DFT results

Formula	Symmetry	Case	Method	Remark	Result
amorphous SiO2	-	reaction Si-O + NH3 → Si-NH2 + H-O of one molecule with one Si-O bond, lowest found in a search over such bonds	rev-vdW-DF2 on r²SCAN+rVV10 geometries	the same calculation in r2SCAN+rVV10 missed its lab check on reaction energies; a learned potential made the glass	ΔE_rxn (vs. free molecule + empty glass, negative = favourable) -0.21 eV
amorphous GaZnO_x (Ga/Zn = 5/1)	-	Ga atom (neighbours O at 1.85, 1.88 and 1.93 Å; H at 1.64 Å; nearest metal Ga at 3.06 Å; 1.64 Å from the defect) at an O vacancy holding one H (charge +1; as H on metal; the missing O was bonded to 2 Ga and 1 Zn; nearest metals Ga at 1.9 Å, Ga at 2.0 Å, Ga at 3.2 Å, Ga at 3.3 Å and Zn at 3.5 Å)	LAK on r²SCAN geometries	such values missed their lab check; a learned potential made the glass	gallium-71 quadrupolar coupling C_Q 18.2 MHz; EFG tensor asymmetry 0.35
stepped Mo(321) with one top-plane Mo atom replaced by Ta	-	-	RPBE on rescaled rev-vdW-DF2 geometries	the same calculation in rev-vdW-DF2 missed its lab check on pure metals	substitutional energy of Ta at the Mo site (μ_Ta and μ_Mo from the pure solids) -0.26 eV; energy of the impurity at this site relative to the same kind of site 4.0 Å deep (negative means more stable here) 0.23 eV
diamond cubic Si	Fd-3m	Ir on Si's site, charge +1, no free-carrier scattering, 1e20 defects/cm³	PBEsol (partly with r²SCAN force constants) + T-matrix and Boltzmann transport	the same calculation in r2SCAN missed its lab check on dopants that give free carriers; from a small supercell, whose images affect the defect strongly	suppression of the phonon thermal conductivity at 300 K 63 %; increase in inverse thermal conductivity at 300 K 13 m K/kW
low-density a-InGaZnO4 (ρ = 5.53 g/cm³)	-	In atom (bonded to 6 O; 3.64 Å from the defect) at interstitial H (charge -1; as H on metal; nearest metals Zn at 1.7 Å, In at 1.9 Å, Zn at 3.0 Å, Ga at 3.3 Å and Ga at 3.5 Å)	HSE06 on r²SCAN geometries	such values missed their lab check, which had only other elements; a learned potential made the glass; usually not the lowest form at this charge	C_Q (e²qQ/h) of ¹¹⁵In 254 MHz
ferroelectric LiTaO3	R3c	Hf on Li's site, with the pure elements as reservoirs	hybrid DFT (HSE06)	a hybrid suits this metal reservoir poorly; not checked against measurements	energy of defect formation with the Fermi level at the gap centre -4.66 eV; favored charge state for the Fermi level at the gap center 3 e; defect formation energy of the +3 charge state for E_F at the valence band edge -12.89 eV; defect formation energy of the +2 charge state for E_F at the valence band edge -7.72 eV
substitutional Cl on the O site in amorphous In-Ga-O (In:Ga = 1:1)	-	-	DD-PBE0	a learned potential made the glass; not checked against measurements; the sites that gave a value needn't be typical	std. dev. of ΔE_r among sites (O vacancy filling, reactant ½Cl2, charge state 0 to +1, Fermi level at the CB minimum) 0.56 eV
single Co adatom on fcc Co(100)	-	-	RPBE	the same calculation in r2SCAN+rVV10 missed its lab check on metal adatoms	adsorption energy relative to the free atom (negative = bound) -3.704 eV